Q: What does r2SCAN give for Zn_Be (11-fold site) in Be4B (tetraberyllium boride) (space group P4/nmm) (x_Zn = 6.25%)?
A: The DOS within ~0.4 eV of E_F is 0.094 states/eV per atom.

Task: estimate the SevenNet-0 (machine-learned potential) result for the Ga3AlP2Sb2 (11-20) surface (space group R3m) (d_slab = 6.1 Å).
Answer: surface energy 0.44 J m-2